Compound & Space group & System & Method & Density of electronic states g(E) within roughly 0.2 eV on either side of the Fermi level [states/eV per atom] \\
\hline
SrCaAu$_{2}$Zn$_{2}$ & P-3m1, No. 164 & (11-20) surface, 4.5-Å-thick slab & r2SCAN meta-GGA & 0.638 \\